{"compound": "CsK2PdO2", "space_group": "Pnnm", "method": "r2SCAN+rVV10", "average QTAIM atomic volume of Cs [Å³]": 35.5, "average QTAIM atomic volume of K [Å³]": 20.2, "average QTAIM atomic volume of Pd [Å³]": 31.1, "average QTAIM atomic volume of O [Å³]": 17.5}
{"compound": "post-aragonite SrCO3", "method": "r2SCAN shifted to the HSE06 gap", "refractive index along the a axis at 589 nm": 1.61, "refractive index n along [010] at λ = 589 nm": 1.80, "refractive index n in the crystallographic c direction at λ = 589 nm": 1.77, "lab value": "SrCO3 (Pnma): refractive index = 1.61 (at 589 nm)"}
{"compound": "C7H10FN3O3S", "space_group": "P-1, no. 2", "method": "r2SCAN+rVV10", "2p-projected electron count per C site in the occupied bands": 2.7, "occupied C 2p band centre relative to the VBM [eV]": -4.84, "1s-projected electron count per H site in the occupied bands": 0.6, "occupied H 1s band centre relative to the VBM [eV]": -6.87, "2p-projected electron count per O site in the occupied bands": 4.9, "occupied O 2p band centre relative to the VBM [eV]": -3.28}
{"compound": "LiLaEuSe3", "space_group": "C2/m, no. 12", "method": "r2SCAN+rVV10", "largest sphere-integrated spin magnetic moment [μB]": 6.83}
{"compound": "SrLa3Pd8", "space_group": "R3m, no. 160", "method": "r2SCAN", "remark": "metallic, and in good metals electrons carry most of the heat", "Pugh's ratio B/G": 3.47, "longitudinal elastic wave velocity (vl) [km s⁻¹]": 4.00, "shear-wave speed cs [km s⁻¹]": 1.82, "vm [km s⁻¹]": 2.05, "Debye temperature (ΘD) [K]": 225, "minimum lattice thermal conductivity κ_min [W/m-K]": 0.58}
{"compound": "Ti2Pd5Au", "space_group": "Pbam, no. 55", "method": "r2SCAN", "magnitude of the spin contribution to the titanium magnetic moment in the presence of SOC [μB]": 0.59}
{"compound": "Pt9In2Sn", "space_group": "P4/mmm", "method": "r2SCAN", "Im ε_inter at ħω = 0.5 eV": 20, "Im ε_inter at ħω = 0.75 eV": 28, "Im ε_inter at ħω = 1 eV": 33, "Im ε_inter at ħω = 1.25 eV": 30, "Im ε_inter at ħω = 1.5 eV": 36, "Im ε_inter at ħω = 2 eV": 42}
{"compound": "BaPdCuIn", "space_group": "R3m, no. 160", "method": "r2SCAN", "Drude plasma energy ħΩ_p [eV]": 5.01, "rms electron group velocity at EF [×10⁵ m/s]": 6.60, "ρ0 × λ [×10⁻¹⁶ Ω m²]": 14.6, "ωp,min [eV]": 2.40, "highest plasma frequency ωp in any direction [eV]": 5.90, "ρλ product along the best axis [×10⁻¹⁶ Ω m²]": 11.1}
{"compound": "Cu3SbS4", "space_group": "P-43m, no. 215", "method": "r2SCAN", "real dielectric function ε1(633 nm)": 6.6, "dielectric loss factor ε″ at 633 nm wavelength": 5.6}
{"compound": "Ca9Sn3N2", "space_group": "P-3m1, no. 164", "method": "r2SCAN", "5s-projected electron count per Sn site in the occupied bands": 1.7, "EF-referenced center of mass of the occupied Sn 5s partial DOS [eV]": -6.41, "5p-projected electron count per Sn site in the occupied bands": 4.3, "EF-referenced center of mass of the occupied Sn 5p partial DOS [eV]": -0.88, "2p-projected electron count per N site in the occupied bands": 4.9, "EF-referenced center of mass of the occupied N 2p partial DOS [eV]": -1.92}
{"compound": "YbAu2Si2", "space_group": "I4/mmm, no. 139", "method": "r2SCAN", "Im ε_inter at ħω = 0.5 eV": 67, "Im ε_inter at ħω = 0.75 eV": 55, "Im ε_inter at ħω = 1 eV": 22, "Im ε_inter at ħω = 1.25 eV": 17, "Im ε_inter at ħω = 1.5 eV": 11, "Im ε_inter at ħω = 2 eV": 12}
{"compound": "AgCuIrF6", "space_group": "P42nm, no. 102", "method": "r2SCAN", "magnetic moment per atom [μB per atom]": 0.11}
{"compound": "Sr3SnCl8", "space_group": "I4/mmm, no. 139", "method": "r2SCAN+rVV10", "atomic volume [Å³ per atom]": 27.7}
{"compound": "HfTi2Ni4As4", "space_group": "Pm, no. 6", "method": "r2SCAN", "5d-projected electron count per Hf site in the occupied bands": 3.2, "EF-referenced center of mass of the occupied Hf 5d partial DOS [eV]": -3.45, "3d-projected electron count per Ti site in the occupied bands": 3.0, "EF-referenced center of mass of the occupied Ti 3d partial DOS [eV]": -2.39, "3d-projected electron count per Ni site in the occupied bands": 8.9, "EF-referenced center of mass of the occupied Ni 3d partial DOS [eV]": -2.41}
{"compound": "Hf3Nb2In3", "space_group": "Immm, no. 71", "method": "r2SCAN", "DOS at EF with SOC [per eV per atom]": 0.71}
{"compound": "TlNiRhCl6", "space_group": "P312", "method": "r2SCAN+U+rVV10 shifted to the HSE06 gap", "direct absorption onset at α = 1 μm⁻¹ [eV]": 3.27, "calculated absorption onset energy minus bandgap [eV]": 0.15, "direct absorption onset at α = 10 μm⁻¹ [eV]": 3.33, "direct contribution to the absorption coefficient at 589 nm [per μm]": 0.00, "ideal solar cell efficiency for a 0.5 μm thick absorber with direct absorption only [%]": 2.3}